Computed values

Si self-diffusion along the Σ19 (331)[1-10] symmetric tilt grain boundary in diamond-cubic Si, charge 0 | DD-PBE0 (remark: not checked against measurements; not relaxed in its magnetic state; its electronic state is unsure) | migration barrier of the Si vacancy (along [11-6]): 1.58 eV